First-principles data

compound & space group & system & method & remark & result \\
\hline
Li$_3$Ni$_4$SbO$_8$ & C2/m & - & r²SCAN+U & - & ρ 5.60 g/cc; decomposition energy (negative if stable) 38 meV per atom \\
CrTaO$_4$ & I4$_1$md & - & r2SCAN & the magnetic order is undecided & max. atomic moment 2.42 μB; saturation magnetisation μ_0M_s 0.54 T; ferromagnetic stabilization energy relative to the lowest competing magnetic order -3 meV per magnetic atom \\
V2Si2O7 & Fd-3m & - & r²SCAN+rVV10 with the gap of HSE06, with independent particles & - & thin-film extinction coefficient (k) at λ = 193 nm 0.53; 193 nm refractive index (RI) of the film 2.34 \\
SrCrReO$_6$ & P312 & (0001) facet & r2SCAN & - & surface formation energy 0.88 J/m2 \\